crystal & space group & system & method & result \\
\hline
Cr$_{5}$Ta$_{3}$ & Cmmm & +1.5% strain applied along the [010] axis & revTPSS & DOS within ~0.2 eV of E$_{F}$ 0.712 states/eV per atom \\
Lu3Ru2Zn4 & C2/m & - & r2SCAN+SOC & DOS within ~0.2 eV of E$_{F}$ 0.445 states/eV per atom \\
Ge$_{4}$MoNi$_{2}$Zr & P4mm & - & BEEF-vdW & DOS within ~0.2 eV of E$_{F}$ 0.673 states/eV per atom; spin polarization around the Fermi energy -14.44 %; highest spin magnetic moment among all atomic sites 0.149 μB \\
Zr4P3O & Cmmm & - & DFT (r2SCAN) & DOS within ~0.2 eV of E$_{F}$ 0.520 states/eV per atom \\